Q: What does WC give for Sc2FeRu (space group P4/mmm) (remark: doubtful: it includes the strain energy of another functional's geometry)?
A: The energy relative to the composition-weighted average of ScFe and ScRu in their Pm-3m forms is 1.220 meV per atom.

Q: What does PBEsol give for Sc4Fe3Ru (space group Im-3m)?
A: The energy relative to the composition-weighted average of ScFe and ScRu in their Pm-3m forms is 2.214 meV per atom, the Poisson's ratio (Voigt–Reuss–Hill average) is 0.333, the vL (polycrystal) is 5.318 km s⁻¹, the vt (polycrystal) is 2.663 km s⁻¹ and the θD from the mean sound velocity is 359.7 K.

Q: What does r2SCAN give for Sc4FeRu3 (space group Im-3m)?
A: The energy relative to the composition-weighted average of ScFe and ScRu in their Pm-3m forms is -4.823 meV per atom, the Poisson's ratio (Voigt–Reuss–Hill average) is 0.465, the vL (polycrystal) is 4.877 km s⁻¹, the vt (polycrystal) is 1.249 km s⁻¹ and the θD from the mean sound velocity is 166.8 K.